DFT results

An O atom (neighbours Ga at 1.81 Å (which has 4 O), In at 2.08 Å (6 O), In at 2.17 Å (5 O)) in non-crystalline In–Ga–Zn oxide with [In]:[Ga]:[Zn] = 3:1:1 (non-defective cell, melt-quench realization 4, spectrum broadened by 1 eV, photon energies calibrated using the experimental ZnO peak) was studied in LAK with a full core hole on r2SCAN geometries (remark: such values missed their lab check; a learned potential made the glass), where its O K-edge absorption threshold (taken at a cross-section of 0.25 Mb) equals 531.54 eV, its intensity-weighted mean energy of the O K-edge absorption (528–548 eV) equals 538.50 eV, its position of the 1st of 4 absorption peaks at the O K edge equals 532.9 eV, its photon energy of O K-edge absorption peak 2 of 4 equals 537.7 eV, its energy of the 3rd of 4 peaks in the O K-edge XAS spectrum equals 539.7 eV and its location of the 4th of 4 maxima in the O K-edge absorption cross-section equals 542.0 eV.
an O vacancy near the interface of orthorhombic Hf0.5Zr0.5O2(100) on amorphous Al2O3 (0.0 Å into the amorphous Al2O3 from interface 1, total charge 0, reaction: among the atoms of the O vacancy + H2, a step that breaks Al-H and Al-H and forms Zr-H and Hf-H) was studied in r2SCAN+rVV10 + transition-state theory with a kT/h prefactor (remark: one path at one site in one model; a more direct path may be much lower; a higher saddle may be missing; more than one step, with one saddle converged; not checked against measurements), where its log10(k$_{forward}$ [s⁻¹]), ZPE included, at 125 °C equals 0.5 and its log10(k$_{forward}$ [s⁻¹]), ZPE included, at 400 °C equals 5.8.
Within r2SCAN+rVV10, BCl$_{3}$ over fluorinated c-In$_{2}$O$_{3}$(111) (bixbyite, 3.4 F_br per nm²) (molecularly adsorbed at 0.56 per nm²) is found to have a q$_{ads}$ (Bader, net) of 0.17 e and an adsorption-induced vacuum level shift of 0.22 eV.
Within DD-PBE0 on HSE06 geometries, an Al dopant on a Hf site (Al$_{\mathrm{Hf}}$) in ordered Hf$_{0.5}$Zr$_{0.5}$O$_{2}$ (Pc, #7) (polar orthorhombic phase, Hf and Zr in alternate (001) planes, charge +1, spin 1, about C1 symmetry, nucleus: Al with 5 O at 1.84 to 1.94 Å, part of the defect, 1.94 Å from the atom with the most spin) (remark: a lower, rearranged state exists; the isotropic part lacks core polarization) is found to have an isotropic hyperfine parameter a for ²⁷Al of -15.0 MHz and a b(²⁷Al) = (A$_{∥}$ − A$_{iso}$)/2 of -0.38 MHz.
Within rev-vdW-DF2, Ti(NH2)CpCl2 adsorbed on N/Ti-terminated TiN(100) is found to have a maximum Ti-Cl bond length within the adsorbate of 2.59 Å and a Ti-N bond length of the adsorbed species of 2.12 Å.
Within r2SCAN+rVV10, the reaction Hf-O + H2 → Hf-H + H-O of one molecule with one Hf-O bond in a-HfO$_{2}$ (site-averaged over 3 representative bonds) (remark: this method missed its lab check on reaction energies; a learned potential made the glass; the search is unsure in glasses with a metal; at some sites the attacked bond doesn't fully break) is found to have a reaction energy ΔE referenced to the isolated molecule and the bare glass, negative if favorable of 1.87 eV.
Interstitial Si (Si$_{\mathrm{i}}$) in 3C-carborundum (3C polytype, charge +1, spin 1/2, about Cs symmetry, nucleus: C with 4 Si at 1.75 to 1.93 Å, 1.75 Å from the atom with the most spin) was studied in r2SCAN on HSE06 geometries (remark: this charge is never the stable one; the state is in doubt; in a test radical the isotropic part was over 25% off the all-electron value), where its A$_{iso}$(¹³C) equals 15.5 MHz and its ¹³C anisotropic hyperfine parameter b (A∥ = a + 2b) equals 2.85 MHz.
Within rev-vdW-DF2, an adatom of H on free-standing monolayer 1T-ZrS2 is found to have a favored charge state with the Fermi energy at the gap centre of 1 e.